DFT results

Compound & Symmetry & System & Functional & Remark & Result \\
\hline
MoRh2Zr3 & P4/mmm & Nb_Zr (14-fold site), sublattice concentration 1/12 & LDA & - & density of electronic states g(E) within roughly 0.4 eV on either side of the Fermi level 0.704 states/eV per atom \\
Au3Sc3Sn2Zn & Amm2 & - & PBEsol & - & density of electronic states g(E) within roughly 0.4 eV on either side of the Fermi level 0.449 states/eV per atom \\
Co3Si & Pmmn & (100) surface plane, 4.0 Å thick film & PBEsol+SOC & doubtful: it includes the strain energy of another functional's geometry & surface energy γ 2.28 J m-2 \\
Ge4Ir2Pt & C2/m & (001) surface plane, 16.9 Å thick film & r²SCAN & - & mean nearest-neighbour distance 2.423 Å; slab thickness between the outermost nuclei 14.57 Å; shortest interatomic distance d_min 2.364 Å \\